Simulation summary

low quartz (silicon dioxide), pair made of a phosphorus substitutional on silicon and a silicon vacancy defect, C1-symmetric defect with net charge -3
functional: HSE06 at r²SCAN's lattice
remark: further local modes may be missing
length of the shortest P–O bond at the defect center: 1.446 Å